Simulation summary

* Ba3SrCa2F6 in C2/m, #12: BLYP Γ-point frequency of the computational cell's topmost phonon branch 295.8 cm-1, enthalpy of mixing ΔH_mix from the R-3m end members BaCaF2 and BaSrF2 2.213 meV atom⁻¹
* Ba8SbP3 in Amm2: HSE06 Γ-point frequency of the computational cell's topmost phonon branch 198.6 cm-1
* LaHfGa2 in Cmmm, #65: PET-MAD-S 1.6 (machine-learned potential) Γ-point frequency of the computational cell's topmost phonon branch 188.4 cm-1
* SbAsSe3 in C2/m, #12: rVV10 Γ-point frequency of the computational cell's topmost phonon branch 212.5 cm-1
* KIn2Br3 in Immm, #71: PBEsol Γ-point frequency of the computational cell's topmost phonon branch 124.0 cm-1
* ordered In0.5Ga0.5As in Cmmm, #65: r2SCAN Γ-point frequency of the computational cell's topmost phonon branch 262.9 cm-1, enthalpy of mixing ΔH_mix from the P42/mnm end members InAs and GaAs 14.84 meV atom⁻¹
* GaOCl in Pmmn, #59: r2SCAN+D3(BJ) Γ-point frequency of the computational cell's topmost phonon branch 746.0 cm-1
* BeZnGe2P2As2 in P1, #1: HSE06 Γ-point frequency of the computational cell's topmost phonon branch 562.1 cm-1, enthalpy of mixing ΔH_mix from the Cc end members BeGePAs and ZnGePAs 12.10 meV atom⁻¹
* Rb2PdSeS in C2/m, #12: r2SCAN Γ-point frequency of the computational cell's topmost phonon branch 289.1 cm-1, enthalpy of mixing ΔH_mix from the Immm end members Rb2PdS2 and Rb2PdSe2 5.943 meV atom⁻¹
* Ta3Ga3B in Imm2, #44: PET-OMAD-S (machine-learned potential) Γ-point frequency of the computational cell's topmost phonon branch 644.5 cm-1
* ordered Zn0.75Hg0.25S in P-43m, #215: Stillinger-Weber (force field) Γ-point frequency of the computational cell's topmost phonon branch 459.9 cm-1
* δ-TiCu: HSE06 Γ-point frequency of the computational cell's topmost phonon branch 282.8 cm-1
* BaMnSO in P21/m, #11, on the lattice of BaCoSO: HSE06 Γ-point frequency of the computational cell's topmost phonon branch 655.6 cm-1
* BiSb3S4O4 in Amm2, #38: MACE-MPA-0 (machine-learned potential) Γ-point frequency of the computational cell's topmost phonon branch 514.3 cm-1
* In4AsN2P in Cm, #8: PBEsol Γ-point frequency of the computational cell's topmost phonon branch 477.2 cm-1, enthalpy of mixing ΔH_mix from the Cm end members In4N3P and In4As3P 85.10 meV atom⁻¹
* Bi2Se2Te in Cm, #8: r2SCAN+D3(BJ) Γ-point frequency of the computational cell's topmost phonon branch 169.2 cm-1
* La6SnSiC2 in Fm-3m, #225: HISS Γ-point frequency of the computational cell's topmost phonon branch 415.5 cm-1, ν_VRH 0.216, longitudinal sound velocity vl (polycrystalline) 4.754 km s⁻¹, vt (polycrystal) 2.861 km s⁻¹, Debye temperature from elastic wave velocities 311.1 K
* TaPtPd4 in P2/m: MACE-MPA-0 (machine-learned potential) Γ-point frequency of the computational cell's topmost phonon branch 208.6 cm-1
* Cs2Ag2Si3C in Pmm2, #25: r2SCAN Γ-point frequency of the computational cell's topmost phonon branch 1208 cm-1
* ZnCd3Te4 in Amm2: r2SCAN Γ-point frequency of the computational cell's topmost phonon branch 167.1 cm-1, enthalpy of mixing ΔH_mix from the P42/mnm end members ZnTe and CdTe 11.03 meV atom⁻¹
* La2Al2SeS3 in Pm, #6: HSE06 Γ-point frequency of the computational cell's topmost phonon branch 398.6 cm-1
* RbKSr2Sb2 in P4mm, #99: PBEsol Γ-point frequency of the computational cell's topmost phonon branch 153.0 cm-1
* Sr2ZnCdO2Te2 in Cm, #8: HSE06 Γ-point frequency of the computational cell's topmost phonon branch 491.5 cm-1, enthalpy of mixing ΔH_mix from the Cmc21 end members SrZnOTe and SrCdOTe -5.608 meV atom⁻¹
* SrN3Cl in P21/m, #11: r2SCAN Γ-point frequency of the computational cell's topmost phonon branch 2164 cm-1
* ordered Mo0.5W0.5O3 in Pma2, #28: PBEsol Γ-point frequency of the computational cell's topmost phonon branch 1018 cm-1
* CaPd2AsP3 in Imm2, #44: PET-MAD-S 1.6 (machine-learned potential) Γ-point frequency of the computational cell's topmost phonon branch 491.4 cm-1
* Cs2PtH2 in I4/mmm, #139: r2SCAN Γ-point frequency of the computational cell's topmost phonon branch 1979 cm-1
* La2C2SO in Cm, #8: PBEsol Γ-point frequency of the computational cell's topmost phonon branch 1848 cm-1
* In2GaAlSb4 in Amm2, #38: HSE06 Γ-point frequency of the computational cell's topmost phonon branch 307.2 cm-1, enthalpy of mixing ΔH_mix from the Amm2 end members In3AlSb4 and Ga3AlSb4 6.059 meV atom⁻¹
* NiAl2 in Fm-3m, #225: r2SCAN Γ-point frequency of the computational cell's topmost phonon branch 334.6 cm-1
* Ag2GaBSe3S in P1, #1: HSE06 Γ-point frequency of the computational cell's topmost phonon branch 627.8 cm-1, enthalpy of mixing ΔH_mix from the I-4 end members Ag2GaBS4 and Ag2GaBSe4 2.082 meV atom⁻¹
* Cd2HgZnSe2S2 in Pmm2, #25: HSE06 Γ-point frequency of the computational cell's topmost phonon branch 294.0 cm-1, enthalpy of mixing ΔH_mix from the Pmm2 end members Cd2HgZnSe4 and Cd2HgZnS4 8.241 meV atom⁻¹